DFT results

[PBEsol] HfWO5 [Pmma], neutral antisite Hf on the W sublattice, 28-site supercell: mean outward displacement of first-shell atoms from the defect site = 0.107 Å, maximum host-atom displacement = 0.307 Å
[r2SCAN] marcasite-type RuP2, neutral Ru vacancy, 24-site supercell: mean outward displacement of first-shell atoms from the defect site = -0.072 Å, maximum host-atom displacement = 0.207 Å
[r2SCAN] SnGe7 [R3m], neutral Sn-on-Ge antisite (site 6 of 7), 32-atom cell: mean outward displacement of first-shell atoms from the defect site = 0.108 Å, maximum host-atom displacement = 0.126 Å
[r2SCAN] ordered ScGa0.5Al0.5O3 [Cm], neutral Sc vacancy (6-fold site), 30-site supercell: mean outward displacement of first-shell atoms from the defect site = 0.193 Å, maximum host-atom displacement = 0.412 Å
[LDA] Al2SbBi [P-4m2], neutral Al vacancy, 32-site supercell: mean outward displacement of first-shell atoms from the defect site = -0.398 Å, maximum host-atom displacement = 0.485 Å
[r2SCAN] ε-ZrH2, neutral Zr vacancy, 24-site supercell (remark: doubtful: the cell, or its vacuum, may be too small for this result): mean outward displacement of first-shell atoms from the defect site = 0.055 Å, maximum host-atom displacement = 0.057 Å
[PBEsol] Cd2SeS [P-4m2], neutral S-on-Se antisite (site 1 of 2), 24-atom cell: mean outward displacement of first-shell atoms from the defect site = -0.084 Å, maximum host-atom displacement = 0.090 Å
[rev-vdW-DF2] NbW2ReS8 [Pmm2], neutral Re-on-S antisite (site 3 of 4), 24-atom cell: mean outward displacement of first-shell atoms from the defect site = 0.045 Å, maximum host-atom displacement = 0.204 Å
[r2SCAN] TaW2Si6 [C2/m], neutral Si vacancy (next to 5 Si, 3 Ta and 2 W), 27-site supercell: mean outward displacement of first-shell atoms from the defect site = 0.015 Å, maximum host-atom displacement = 0.087 Å
[PBEsol] B1 PbS, neutral Pb vacancy, 32-site supercell: mean outward displacement of first-shell atoms from the defect site = 0.055 Å, maximum host-atom displacement = 0.074 Å
[PBEsol] ordered Mg2Zr0.5Ti0.5O4 [C2/m], neutral Mg vacancy (6-fold site), 28-site supercell: mean outward displacement of first-shell atoms from the defect site = 0.200 Å, maximum host-atom displacement = 0.341 Å
[PBE] HfPtSi [Pnma], neutral Si vacancy, 24-site supercell: mean outward displacement of first-shell atoms from the defect site = -0.071 Å, maximum host-atom displacement = 0.155 Å
[PBE] ordered Mg0.25Hg0.25Zn0.5S [P3m1], neutral Hg vacancy, 32-site supercell: mean outward displacement of first-shell atoms from the defect site = -0.190 Å, maximum host-atom displacement = 0.225 Å
[PBEsol] MoGeSi [I4mm], neutral Mo vacancy, 27-site supercell: mean outward displacement of first-shell atoms from the defect site = -0.019 Å, maximum host-atom displacement = 0.098 Å
[r2SCAN] CuIn5Se8 [F-43m], neutral In vacancy (4-fold site), 28-site supercell: mean outward displacement of first-shell atoms from the defect site = -0.110 Å, maximum host-atom displacement = 0.207 Å
[PBEsol] Pb2SnTiO6 [R3m], neutral antisite Ti on the Pb sublattice (site 2 of 2), 30-site supercell: mean outward displacement of first-shell atoms from the defect site = -0.025 Å, maximum host-atom displacement = 0.148 Å